Compound; Space group; Functional; ΔHf [eV/atom]
Co3Ru; P-6m2; PBEsol; 0.11
Pt5Ni4Co; P4/mmm; PBEsol; -0.09